Calculated properties

Crystal & Case & Method & Remark & Net Pt growth per cycle (400 °C) [atoms/nm²] & Net Si growth per cycle (400 °C) [atoms/nm²] \\
\hline
thermal ALD of PtSi on Si-terminated PtSi(011) (axes b < a < c) from Pt(PF3)4, then SiH3Cl & doses: 10 Pa for 2 s then 100 Pa for 10 s, with 5 s purges & a mean-field microkinetic model on RPBE//rev-vdW-DF2 (worse than guessing on published processes) & this model missed its lab check; growth from the precursor alone may be false; some by-products' volatility is assumed; saturation is unsure, as dense layers rebuild the surface; no growth of PtSi; that may be false, as this functional puts deposition too far uphill & 0.00 & 0.00 \\